Simulation summary

Compound	Symmetry	System	Method	Result	measured
AlNiP	P63/mmc	-	MS-B86bl	density of states within about 0.2 eV of the Fermi level 0.457 states/eV per atom	-
MoPt2-type CrNi2	-	-	LAK	density of states within about 0.2 eV of the Fermi level 0.878 states/eV per atom; mean Fermi velocity 3.016 10⁵ m/s	-
Mg2PtZn	P4/mmm	-	WC	density of states within about 0.2 eV of the Fermi level 0.301 states/eV per atom	-
OsGa	Pm-3m	-	WC	density of states within about 0.2 eV of the Fermi level 0.722 states/eV per atom; mean Fermi velocity 6.362 10⁵ m/s	-
TaRhCu2	I4/mmm	-	PBEsol+SOC	density of states within about 0.2 eV of the Fermi level 0.630 states/eV per atom; mean Fermi velocity 3.566 10⁵ m/s	-
TaZn2	I4/mmm	-	r²SCAN+SOC	density of states within about 0.2 eV of the Fermi level 0.292 states/eV per atom; mean Fermi velocity 6.981 10⁵ m/s	-
CuZr2N	R3m	-	r²SCAN	density of states within about 0.2 eV of the Fermi level 0.427 states/eV per atom; mean Fermi velocity 3.058 10⁵ m/s; Drude plasma energy (mean over directions) 2.836 eV; Drude plasma energy (in the basal plane) 3.061 eV; Drude plasma energy (along c) 2.324 eV; resistivity times mean free path, ρλ (mean over directions) 25.53 10⁻¹⁶ Ω m²	-
hexagonal ZrO	P-62m	+0.8% uniaxial strain along [1-100]	LAK	density of states within about 0.2 eV of the Fermi level 0.024 states/eV per atom; energy relative to the unstrained cell 0.667 meV/atom; uniaxial stress, positive in tension 2.297 GPa	-
Si4C3Ge	P-43m	at a pressure of 3 GPa	MS1	density of states within about 0.2 eV of the Fermi level 0.124 states/eV per atom	-
full-Heusler HfNi2Sn	-	-	optB86b-vdW	density of states within about 0.2 eV of the Fermi level 0.529 states/eV per atom; mean Fermi velocity 4.027 10⁵ m/s	-
La4Cu2O	I4/mmm	-	optB86b-vdW+U	density of states within about 0.2 eV of the Fermi level 0.839 states/eV per atom	-
Ba2Al3Ge	P-6m2	-	HSE06	density of states within about 0.2 eV of the Fermi level 0.471 states/eV per atom	-
PtAl4Ge	P4/mmm	-	WC	density of states within about 0.2 eV of the Fermi level 0.235 states/eV per atom	-
CaMgCu	P4/nmm	-	r²SCAN+rVV10	density of states within about 0.2 eV of the Fermi level 0.535 states/eV per atom	-
CoTeI	Pmmn	+2.4% strain along the [100] axis, no transverse cell relaxation	HSE06	density of states within about 0.2 eV of the Fermi level 0.201 states/eV per atom	-
BaCaLa2Ir	P4/mmm	-	HSE06	density of states within about 0.2 eV of the Fermi level 0.624 states/eV per atom	-
TiRu2	P-6m2	lattice fixed to that of MoRu2	PBEsol	density of states within about 0.2 eV of the Fermi level 1.108 states/eV per atom; Drude plasma energy (mean over directions) 4.853 eV; Drude plasma energy (in the basal plane) 5.466 eV; Drude plasma energy (along c) 3.302 eV; resistivity times mean free path, ρλ (mean over directions) 8.002 10⁻¹⁶ Ω m²; resistivity times mean free path, ρλ (in the basal plane) 7.165 10⁻¹⁶ Ω m²	-
NiAs-type TiAs	-	[11-20], [1-100] shear strain component = +4.5%	rev-vdW-DF2	density of states within about 0.2 eV of the Fermi level 0.824 states/eV per atom; mean Fermi velocity 2.893 10⁵ m/s; energy relative to the unstrained cell 5.815 meV/atom; shear stress 2.322 GPa	-
AlSb	P6_3/mmc	biaxially strained by -2% in the (0001) plane	HSE06	density of states within about 0.2 eV of the Fermi level 0.295 states/eV per atom; mean Fermi velocity 8.143 10⁵ m/s; mean in-plane stress, positive in tension -2.489 GPa	-
LaScPd2	P4/mmm	-	rev-vdW-DF2	density of states within about 0.2 eV of the Fermi level 0.952 states/eV per atom; mean Fermi velocity 4.164 10⁵ m/s	-
bcc Ta	-	-	WC	density of states within about 0.2 eV of the Fermi level 1.371 states/eV per atom; mean Fermi velocity 5.894 10⁵ m/s; Drude plasma energy (mean over directions) 8.894 eV; resistivity times mean free path, ρλ (mean over directions) 4.208 10⁻¹⁶ Ω m²	plasma energy 6.2 eV
Ti5Ta	Cmmm	-	OFR2	density of states within about 0.2 eV of the Fermi level 2.090 states/eV per atom	-
WMn2Pt	P4/mmm	-	LDA	density of states within about 0.2 eV of the Fermi level 0.926 states/eV per atom; mean Fermi velocity 3.429 10⁵ m/s; spin polarisation near the Fermi level -12.14 %; largest spin moment on one atom 0.793 μB	-
PrNiB2	Amm2	lattice fixed to that of PrNiC2	HSE06	density of states within about 0.2 eV of the Fermi level 0.376 states/eV per atom; spin polarisation near the Fermi level 16.83 %; largest spin moment on one atom 1.993 μB	-